Within r²SCAN, ZnO is found to have a density of 5.72 g/cm³ and a cohesive energy of 3.79 eV/atom. Experimentally, it has a density of 5.68 g/cm³ (hexagonal (6mm), single crystal) and a cohesive energy of 3.78 eV per atom (heats of formation).

Within r²SCAN, CoNi (No. 57) is found to have a density of 9.23 g/cm³, an energy above competing phases of 28 meV/atom, a cohesive energy of 4.69 eV/atom and a states at Fermi level of 0.92 per eV per atom.

Ta6C2N (Pbcn) was studied in r²SCAN, where its density equals 15.26 g/cm³, its energy above competing phases equals 21 meV/atom, its cohesive energy equals 8.32 eV/atom and its states at Fermi level equals 0.28 per eV per atom.

Na7CuTa4Sb4O24 (No. 81) was studied in r²SCAN, where its density equals 6.60 g/cm³, its energy above competing phases equals 32 meV/atom and its cohesive energy equals 5.28 eV/atom.

Ruddlesden-Popper SrLa2Al2O7 was studied in r²SCAN, where its density equals 6.09 g/cm³, its energy above competing phases equals 8 meV/atom and its cohesive energy equals 6.57 eV/atom.

Within GGA-PBEsol, ErIr2Pt (No. 123) is found to have a density of 19.44 g/cm³, an energy above competing phases of 126 meV/atom and a states at Fermi level of 0.75 per eV per atom.

Within r²SCAN, W7C3 (No. 173) is found to have a density of 17.15 g/cm³, an energy above competing phases of 119 meV/atom, a cohesive energy of 7.85 eV/atom and a states at Fermi level of 0.41 per eV per atom.

Within r²SCAN, ZrTa3Re4 (No. 123) is found to have a density of 17.27 g/cm³, an energy above competing phases of 26 meV/atom, a cohesive energy of 7.91 eV/atom and a states at Fermi level of 0.56 per eV per atom.

ZrTaSi (No. 69) was studied in r²SCAN, where its density equals 9.56 g/cm³, its energy above competing phases equals 71 meV/atom, its cohesive energy equals 6.82 eV/atom and its states at Fermi level equals 0.51 per eV per atom.

Within r²SCAN, RaNdFe2O5 (No. 123) is found to have a density of 7.70 g/cm³ and an energy above competing phases of 18 meV/atom.

Hf5Al4 (No. 193) was studied in r²SCAN, where its density equals 9.66 g/cm³, its energy above competing phases equals 83 meV/atom, its cohesive energy equals 5.50 eV/atom and its states at Fermi level equals 0.70 per eV per atom.

Within r²SCAN, V2ReC (No. 194) is found to have a density of 10.75 g/cm³, an energy above competing phases of 142 meV/atom, a cohesive energy of 6.47 eV/atom and a states at Fermi level of 0.85 per eV per atom.

NdMg3Pt2 (P6/mmm) was studied in r²SCAN, where its density equals 8.33 g/cm³, its energy above competing phases equals 95 meV/atom and its states at Fermi level equals 0.39 per eV per atom.

ThNi4Al (Cmmm) was studied in r²SCAN, where its density equals 9.49 g/cm³, its energy above competing phases equals -18 meV/atom, its cohesive energy equals 5.21 eV/atom and its states at Fermi level equals 0.64 per eV per atom.

Within r²SCAN, Tl3W4O12 (No. 229) is found to have a density of 10.46 g/cm³, an energy above competing phases of 136 meV/atom, a cohesive energy of 5.67 eV/atom and a states at Fermi level of 0.19 per eV per atom.

Sr4Cd4SbAs3F4 (No. 99) was studied in r²SCAN+rVV10, where its density equals 5.93 g/cm³ and its cohesive energy equals 3.84 eV/atom.

Within r²SCAN, ZrN (No. 194) is found to have a density of 7.23 g/cm³, an energy above competing phases of -92 meV/atom, a cohesive energy of 7.19 eV/atom and a states at Fermi level of 0.10 per eV per atom. When ZrN (NaCl type, Fm-3m) is measured, the cohesive energy is 7.25 eV per atom. When ZrN (phase not stated) is measured, the density is 7.09 g/cm³ (cubic).

Within GGA-PBEsol, Th3GeO4 (No. 123) is found to have a density of 10.10 g/cm³, an energy above competing phases of 55 meV/atom and a states at Fermi level of 0.09 per eV per atom.

Within r²SCAN, W3O7 (P3) is found to have a density of 9.72 g/cm³, an energy above competing phases of 78 meV/atom, a cohesive energy of 6.50 eV/atom and a states at Fermi level of 0.29 per eV per atom.

Sc6Sn2N (No. 225) was studied in r²SCAN, where its density equals 4.78 g/cm³, its energy above competing phases equals 35 meV/atom, its cohesive energy equals 4.85 eV/atom and its states at Fermi level equals 0.61 per eV per atom.

Within r²SCAN, Ta6C5 (No. 12) is found to have a density of 14.45 g/cm³, an energy above competing phases of -11 meV/atom, a cohesive energy of 8.52 eV/atom and a states at Fermi level of 0.30 per eV per atom.

Within r²SCAN, ScZrTiOs3 (No. 186) is found to have a density of 12.36 g/cm³, an energy above competing phases of 131 meV/atom, a cohesive energy of 6.93 eV/atom and a states at Fermi level of 0.87 per eV per atom.